r²SCAN gives In at the symmetric [1-210] tilt grain boundary with (10-11) boundary plane in hcp Ru (substitutional at a Ru site 1.9 Å from the GB plane, one solute per 0.66 nm²) (remark: this method missed its lab check) an impurity segregation energy with respect to the substitutional position in bulk Ru (negative = attractive) of -0.18 eV.